1. the gas-phase dissociation SiMe2(OSiMe3)2 → (CH3)3SiOSi(CH3)2OSi(CH2)(CH3)2 + H, parent molecule: octamethyltrisiloxane: r2SCAN-D4//ωB97X-D3(BJ) (remark: not checked against measurements) dissociation energy at 0 K 4.10 eV
2. gas-phase PFBr fragmenting into PF and atomic bromine: PBE0-D3(BJ)//ωB97X-D3(BJ) (remark: not checked against measurements) dissociation energy at 0 K 2.94 eV
3. gas-phase C2F5I fragmenting into CF2ICF2 and atomic fluorine, parent molecule: pentafluoroiodoethane: PBE0-D3(BJ)//ωB97X-D3(BJ) (remark: not checked against measurements) dissociation energy at 0 K 5.04 eV
4. gas-phase dissociation Ag(Me-amd) → Ag + Me-amd, Me-amd: N,N'-dimethylacetamidinato: B2GP-PLYP-D3(BJ)//ωB97X-D3(BJ) (remark: not checked against measurements) dissociation energy at 0 K 2.03 eV
5. gas-phase dissociation NtBu → tBu + N, parent molecule: tert-butylnitrene: ωB97M-V//ωB97X-D3(BJ) (remark: not checked against measurements) dissociation energy at 0 K 3.11 eV
6. gas-phase dissociation GeMe3F → GeMe2F + CH3: CCSD(T)//ωB97X-D3(BJ) (remark: not checked against measurements) dissociation energy at 0 K 3.53 eV
7. the gas-phase dissociation MoF2Cl4 → MoF2Cl3 + Cl: r2SCAN-D4//ωB97X-D3(BJ) (remark: not checked against measurements) dissociation energy at 0 K 1.91 eV
8. gas-phase dissociation SnCpMe3 → SnMe3 + Cp: r2SCAN-D4//ωB97X-D3(BJ) (remark: not checked against measurements) dissociation energy at 0 K 2.26 eV
9. gas-phase dissociation TeMe(SH) → TeMe + SH: CCSD(T)//ωB97X-D3(BJ) (remark: not checked against measurements) dissociation energy at 0 K 2.16 eV
10. gas-phase RuI(CO) fragmenting into Ru(CO) and atomic iodine: PBE0-D3(BJ)//ωB97X-D3(BJ) (remark: not checked against measurements; includes a large, rough spin-orbit shift; a ground state's spin is unsure) dissociation energy at 0 K 2.51 eV
11. the gas-phase dissociation GeMe3(SiH3) → GeMe3 + SiH3: PBE0-D3(BJ)//ωB97X-D3(BJ) (remark: not checked against measurements) dissociation energy at 0 K 3.08 eV
12. cleavage of the MoCl5–OH bond in gas-phase MoCl5(OH): ωB97M-V//ωB97X-D3(BJ) (remark: not checked against measurements) dissociation energy at 0 K 1.70 eV
13. gas-phase MoSCl3 fragmenting into MoSCl2 and atomic chlorine: PBE0-D3(BJ)//ωB97X-D3(BJ) (remark: not checked against measurements) dissociation energy at 0 K 3.39 eV
14. the gas-phase dissociation PtBr2(CO) → PtBr(CO) + Br: ωB97M-V//ωB97X-D3(BJ) (remark: not checked against measurements; includes a large, rough spin-orbit shift) dissociation energy at 0 K 1.92 eV
15. gas-phase dissociation Ge(OH)(dmamp) → Ge(OH) + dmamp, dmamp: 1-dimethylamino-2-methyl-2-propoxo: PBE0-D3(BJ)//ωB97X-D3(BJ) (remark: not checked against measurements) dissociation energy at 0 K 4.27 eV
16. gas-phase dissociation NiCpF → NiCp + F: B2GP-PLYP-D3(BJ)//ωB97X-D3(BJ) (remark: not checked against measurements) dissociation energy at 0 K 4.64 eV
17. gas-phase dissociation Al(OiPr) → Al + OiPr: r2SCAN-D4//ωB97X-D3(BJ) (remark: not checked against measurements) dissociation energy at 0 K 4.88 eV
18. cleavage of the As(NCO)2–NCO bond in gas-phase As(NCO)3: r2SCAN-D4//ωB97X-D3(BJ) (remark: not checked against measurements) dissociation energy at 0 K 3.15 eV
19. the gas-phase dissociation SnMe3(NH2) → SnMe3 + NH2: B2GP-PLYP-D3(BJ)//ωB97X-D3(BJ) (remark: not checked against measurements) dissociation energy at 0 K 3.28 eV
20. gas-phase dissociation Te(OMe) → Te + OCH3: PBE0-D3(BJ)//ωB97X-D3(BJ) (remark: not checked against measurements) dissociation energy at 0 K 2.03 eV
21. gas-phase dissociation HtBu-amd → tBu-amd + H, parent molecule: N,N'-di-tert-butylacetamidine: B2GP-PLYP-D3(BJ)//ωB97X-D3(BJ) (remark: not checked against measurements) dissociation energy at 0 K 4.22 eV
22. cleavage of the VO(OH)–OH bond in gas-phase VO(OH)2: B2GP-PLYP-D3(BJ)//ωB97X-D3(BJ) (remark: not checked against measurements) dissociation energy at 0 K 4.88 eV
23. the gas-phase dissociation AlH3(OH2) → AlH2(OH2) + H: PBE0-D3(BJ)//ωB97X-D3(BJ) (remark: not checked against measurements) dissociation energy at 0 K 3.51 eV
24. the gas-phase dissociation AcOH → HOCO + CH3, parent molecule: acetic acid: PBE0-D3(BJ)//ωB97X-D3(BJ) (remark: not checked against measurements) dissociation energy at 0 K 3.99 eV